Calculated properties

Calculations on trigonal In₂Al₄P₃Sb₃ (P3m1, no. 156) (-2% biaxial strain in the (11-20) plane) with BEEF-vdW yield an average volume per atom of 26.7 Å3/atom.

With PET-OMat-S (machine-learned potential), we obtain for hexagonal SrPt₃Cu₂ (P6/mmm, no. 191) an average volume per atom of 17.8 Å3/atom.

With r2SCAN+D3(BJ), we obtain for Ca3Ag2Zn (P2/m) a DOS within ~0.4 eV of E_F of 0.663 states/eV per atom.

Calculations on orthorhombic ScGaN₂ (Pmc2₁, no. 26) with DFT-r2SCAN (remark: doubtful: it includes the strain energy of another functional's geometry) yield a formation energy from the elements of -1.24 eV per atom.